NbMo2Cu [P4/mmm] was studied in PBEsol, where its minimum optical phonon frequency ω_min at the Γ point (imaginary modes negative) equals 174.7 cm-1.
tetragonal Ga₃AlN₄ [I4̄2m, #121] (-4.5% [001] uniaxial strain) was studied in GFN1-xTB (tight binding), where its minimum optical phonon frequency ω_min at the Γ point (imaginary modes negative) equals 126.3 cm-1.
tetragonal AuCu₂Sn [I4̄m2, #119] was studied in PET-OMat-S (machine-learned potential), where its minimum optical phonon frequency ω_min at the Γ point (imaginary modes negative) equals 75.94 cm-1.
trigonal Ti₃S₄Te₂ [P3m1, #156] (in the unit cell of Zr₃S₄Te₂) was studied in rVV10 (remark: doubtful), where its minimum optical phonon frequency ω_min at the Γ point (imaginary modes negative) equals -109.8 cm-1.
triclinic ZnCdPb₂P₃As [P1, #1] was studied in MACE-MPA-0 (machine-learned potential), where its minimum optical phonon frequency ω_min at the Γ point (imaginary modes negative) equals 48.48 cm-1.
monoclinic Ca₃Pb₆BiSb₂ [C2/m, #12] (in the unit cell of Ca₃In₆BiSb₂) was studied in PET-OMat-S (machine-learned potential), where its minimum optical phonon frequency ω_min at the Γ point (imaginary modes negative) equals 31.57 cm-1.
trigonal BaIrSiO₆ [P312, #149] was studied in SevenNet-l3i5 (machine-learned potential), where its minimum optical phonon frequency ω_min at the Γ point (imaginary modes negative) equals 84.99 cm-1.
Within HSE06, orthorhombic OsP₄ [C222₁, #20] is found to have a minimum optical phonon frequency ω_min at the Γ point (imaginary modes negative) of 134.4 cm-1.
tetragonal SrNiZnGe₂ [I4mm, #107] was studied in MACE-MPA-0 (machine-learned potential), where its minimum optical phonon frequency ω_min at the Γ point (imaginary modes negative) equals 86.76 cm-1.
tetragonal SrRhSi₃ [I4mm, #107] was studied in PET-OMAD-S (machine-learned potential), where its minimum optical phonon frequency ω_min at the Γ point (imaginary modes negative) equals 133.7 cm-1.
hexagonal CsAgTe [P6₃/mmc, #194] was studied in r2SCAN, where its minimum optical phonon frequency ω_min at the Γ point (imaginary modes negative) equals 34.90 cm-1.
Na2TlNbO4 [I-42m] was studied in LDA, where its minimum optical phonon frequency ω_min at the Γ point (imaginary modes negative) equals 48.19 cm-1.